formula & space group & system & functional & remark & result \\
\hline
a free-standing (110) film of 8 cation layers cut from cubic (fluorite, Fm-3m) CeO2 & - & with 1 × (3 O replaced by 2 N) on each face per 42 Å² cell & PBEsol on r2SCAN+rVV10 geometries & not checked against measurements & surface energy (mean of both faces, relative to the crystal and free NH3 and H2O at 0 K) 3.01 J/m2; energy relative to the bulk cubic (fluorite, Fm-3m) phase and free NH3 and H2O at 0 K 976.8 meV per cation; energy change from the bare film (per 3 O replaced by 2 N, taking up NH3 and giving off H2O, negative if favorable) 4.814 eV; magnitude of the difference between its faces' vacuum levels 0.00 eV \\
m-ZrO$_2$ & - & oxygen-site carbon adjacent to oxygen-site carbon, charge -1, spin 1/2, on the O site with 4 Zr at a mean 2.21 Å and the O site with 3 Zr at a mean 2.09 Å, about C1 symmetry, nucleus: Zr with 5 O at 2.04 to 2.51 Å and 2 C at 2.14 to 2.18 Å, 2.18 Å from the atom with the most spin & DD-PBE0 on HSE06 geometries & hardly checked against measurements for such a metal; this charge is never the stable one; much of the isotropic part may be the PAW potential's error; the isotropic part is numerically unsure by about 3 MHz; the orbital term is left out, and may be large; the isotropic part lacks core polarization & isotropic ⁹¹Zr hyperfine coupling a 9.32 MHz \\
a-In-Zn-O (cation ratio In:Zn = 1:3) & - & O atom (bonded to 1 In and 3 Zn; to 1 In and 4 Zn without the defect; 3.28 Å from the defect) at an O vacancy holding one H (charge -1; as H on metal; the missing O was bonded to 1 In and 3 Zn; nearest metals Zn at 1.9 Å, Zn at 2.0 Å, Zn at 2.1 Å, In at 2.2 Å and Zn at 3.1 Å) & r2SCAN meta-GGA & not checked against measurements; a learned potential made the glass; it may ionize in a larger cell; metals trap two of the electrons, and in HSE06 such forms are almost never as stable as charge +1; without the cell's charged background, about 0.2 eV higher per unit of positive charge; with the core hole its sign may differ & initial-state O 1s binding-energy shift (relative to its element's mean in the defect-free film) -0.62 eV; initial-state O 1s binding-energy shift (relative to the same atom without the defect) -0.14 eV \\
H-terminated Si$_{0.5}$Ge$_{0.5}$(100)-(2×1) with one H per dimer atom & - & etch step (*Ge)2(*SiH)Ge• + ClF3(g) → (*Ge)2(*SiH)GeF + ClF2(g) (the dangling bond taking F from ClF3), 1.22 nm² supercell & rev-vdW-DF2//r2SCAN+rVV10 & r2SCAN+rVV10 missed its lab check on barriers; a structure isn't fully relaxed; no saddle was found; one random arrangement of the alloy; other bonds change too; semilocal DFT tends to lower or remove radicals' barriers & overall barrier (largest rise from any state to a later one, desorption included) 2.15 eV \\
H_i near the a-Al$_2$O$_3$/1L-MoS$_2$ interface & - & 0.4 Å into the monolayer MoS2 from interface 1, bonded to 1 O at charge +1, bonded to 1 S at charge -1, Fermi level at the VBM of monolayer MoS2, against H2 molecules & r2SCAN+rVV10 & one site in one model; not checked against measurements & formation energy (charge -1) 3.03 eV \\
bare Pt(111) & - & surface Pt atom (bonded to H and 9 Pt; 0.1 Å above the adsorbate-free surface's top heavy atom; one of 3 alike) beside the adsorbed product of the step N2H4 → NHNH2* + H* (N2H4 dissociates at a bond to H), coverage 0.94 per nm² & PBEsol ΔSCF on r2SCAN+rVV10 geometries & the program warned about the relaxation's electronic state; the product may have lower forms & core-level Pt 4f7/2 binding energy (from the Fermi level, calibrated to one measured line) 70.85 eV; core-level Pt 4f7/2 binding-energy shift (relative to the substrate's own line) -0.22 eV \\
a-In-Ga-O (cation ratio In:Ga = 1:2) & - & O atom (neighbours Ga at 1.81 Å (which has 4 O), In at 2.10 Å (6 O), In at 2.11 Å (6 O); 3.83 Å from the defect) at an O vacancy (charge +2; the missing O was bonded to 1 In and 2 Ga; nearest metals Ga at 1.8 Å, Ga at 2.2 Å, In at 2.7 Å, Ga at 3.5 Å and Ga at 3.5 Å), convolved with a 1 eV broadening function, energies calibrated on the observed peak of ZnO & LAK with a full core hole on r2SCAN geometries & not checked against measurements; a learned potential made the glass; includes a lasting rearrangement of the glass & peak cross-section of the O K-edge absorption (1st of 2 peaks) 1.14 Mb; peak cross-section of the O K-edge absorption (2nd of 2 peaks) 0.85 Mb \\
reaction RuCp2* → Ru(cyclo[CCHCHCHCH])(Cp)* + H* on Ru(10-11) & - & - & harmonic transition-state theory on optB88-vdW//rev-vdW-DF2 & the same calculation in rev-vdW-DF2 missed its lab check on barriers; an adsorbate's ring lies on the surface, and has nearly left its metal & log10 of the backward rate constant in s⁻¹ (300 °C, per site at unit coverages) -16.1 \\
ScF$_3$(100), fivefold site & - & reaction Sc* + 3 F* + 2 CH3CN(g) → Sc vacancy + ScF3(CH3CN)2(g) at a top Sc atom (originally bonded to 5 F), surface unit cell of 1.62 nm² & ωB97M-V//r2SCAN+rVV10 & not checked against measurements; includes a rearrangement of the surface; the vacancy's form may be peculiar to r2SCAN+rVV10 & overall reaction energy per atom removed 3.53 eV \\
hydroxylated ($\bar{1}$11) face of monoclinic-phase HfO$_2$ bearing 2.3 terminal and 2.3 bridging OH groups per square nanometer & - & surface Hf atom (bonded to 6 O, and to O of the adsorbate; 1.8 Å below the adsorbate-free surface's top heavy atom) beside the adsorbed product of the step O-SiH2(NHtBu)* + H2O → O-SiH2(OH)* + tBuNH2 (earlier: SiH2(NHtBu)2 binds at O-H and loses NHtBu as tBuNH2), adsorbate coverage of 0.76 per nm² & PBEsol ΔSCF on r2SCAN+rVV10 geometries & its lab check passed, but had no case like this; its calibration, in a metal, may not carry over; the product may have lower forms; less sure for a transition metal in a compound & core-level Hf 4f7/2 binding energy (from the vacuum level of the adsorbate-free surface, calibrated to one measured line) 21.13 eV \\
*Si$_2$H$_6$ + *I → *SiH$_3$SiH$_2$ + *HI on the mixed Si/Ti-terminated Ti$_5$Si$_3$(0001) surface & - & - & RPBE//rev-vdW-DF2 & not checked against measurements; the program warned about an electronic state & reaction energy (each species adsorbed separately) 2.17 eV \\
Al$_5$Mo & R$\bar{3}$c, #167 & rearranged configuration of C initially on the Mo site & DFT (PBEsol) & not checked against measurements; a host atom left its site as it relaxed & formation energy relative to that of C's most stable site (extreme Al-rich limit, where a native defect costs no energy) 0.00 eV; formation energy relative to that of C's most stable site (extreme Mo-rich limit, where a native defect costs no energy) 2.37 eV; formation energy relative to that of C's most stable site (chemical potentials midway between their two extremes) 1.09 eV \\